DFT results

r2SCAN predicts that AuZn6Ga [P-1, No. 2] has a states at Fermi level with spin-orbit coupling of 0.24 per eV per atom. r2SCAN predicts that ScNi4Ga2 [Fmmm, No. 69] has a states at the Fermi level per eV per atom of its element (Sc 3d) of 0.63, a states at the Fermi level per eV per atom of its element (Ni 3d) of 0.83, a states at the Fermi level per eV per atom of its element (Ga 4s) of 0.049 and a states at the Fermi level per eV per atom of its element (Ga 4p) of 0.40.